First-principles data

crystal	case	functional	remark	dissociation energy D_0 [eV]
gas-phase dissociation Zr(vinyl)(OMe)3⁻ → Zr(vinyl)(OMe)2⁻ (rearranged) + OCH3	-	ωB97M-V//ωB97X-D3(BJ)	not checked against measurements; a ground state's spin is unsure; the ion is at best metastable	4.41
reaction CHFCl⁺(g) → CHF(g) + Cl⁺(g)	-	ωB97M-V//ωB97X-D3(BJ)	not checked against measurements	8.08
the gas-phase dissociation GaH(OiPr)⁺ → GaH + OiPr⁺ (rearranged)	-	ωB97M-V//ωB97X-D3(BJ)	not checked against measurements	1.08
gas-phase dissociation Cu(NH2)(acac)⁻ → Cu(NH2) + acac⁻	acac: acetylacetonato	ωB97M-V//ωB97X-D3(BJ)	not checked against measurements; the double hybrid and the other functionals disagree	2.01